Q: What does GGA-PBEsol give for the (11-20) surface of HfZr2N (space group R-3m) (9.6 Å film)?
A: The workfunction is 3.16 eV.

Q: What does GGA-PBEsol give for the (001) surface of CaIrInGa2Al (space group Pmma) (14.2 Å film)?
A: The workfunction is 3.22 eV.

Task: estimate the HSE result for Fe<sub>6</sub>PtPdNi<sub>2</sub>(110) (space group P4mm) (t<sub>film</sub> = 5.6 Å).
Answer: workfunction 4.50 eV

Task: estimate the optB88-vdW result for the (10-10) surface of IrCu3 (space group P63/mmc) (13.4 Å film).
Answer: workfunction 5.42 eV

Q: What does HISS give for MgHfCuZn(110) (space group F-43m) (t<sub>film</sub> = 6.7 Å)?
A: The workfunction is 4.38 eV.

Task: estimate the WC result for the (110) surface of Y2PtAg (space group P4/mmm) (7.4 Å film).
Answer: workfunction 2.72 eV

Task: estimate the GGA-PBEsol result for CoNiGeSi(110) (space group Pmm2) (t<sub>film</sub> = 6.7 Å).
Answer: workfunction 4.80 eV

Task: estimate the GGA-PBEsol result for MoFeRhNi(100) (space group I-4m2) (t<sub>film</sub> = 7.3 Å).
Answer: workfunction 4.70 eV

Task: estimate the HISS result for Cr<sub>2</sub>CoB<sub>2</sub>(101) (space group P4/mbm) (t<sub>film</sub> = 6.5 Å) (remark: doubtful).
Answer: workfunction 3.80 eV

Q: What does HSE give for Ti<sub>3</sub>AgS<sub>6</sub>(11-20) (space group R-3) (t<sub>film</sub> = 11.7 Å)?
A: The workfunction is 5.41 eV.

Task: estimate the SCAN+rVV10 result for a slab model of the (100) surface of Ca<sub>3</sub>Mg<sub>2</sub>Al<sub>7</sub> (thickness: approx. 14 Å, indexing: ordered cell, substitution: Cd for outermost Al) (remark: doubtful: a label or description may not fit the structure that was computed).
Answer: workfunction 3.55 eV

Task: estimate the HSE12s+SOC result for In<sub>3</sub>SnBi(110) (space group C2/m) (t<sub>film</sub> = 8.3 Å).
Answer: workfunction 3.95 eV